DFT results

Formula & Space group & Functional & Density [g/cm³] & Energy above competing phases [meV/atom] & Cohesive energy [eV/atom] & States at Fermi level [per eV per atom] \\
\hline
Ta3MoCN3 & Pmm2 & r2SCAN+rVV10 & 13.53 & 53 & 7.71 & 0.01 \\